{"formula": "orthorhombic Ba₃Te₇Th", "sg": "Imm2", "case": "temperature: 300, carriers: electrons, doping: 19", "xc": "AMSET, without screening, in r²SCAN with spin-orbit coupling", "mobility of electrons at 300 K by AMSET [cm²/(V s)]": 59, "Seebeck coefficient with 10¹⁹ electrons per cm³ at 300 K by AMSET [μV/K]": -287, "peak power factor with electrons at 300 K by AMSET [μW/(cm K²)]": 8.6}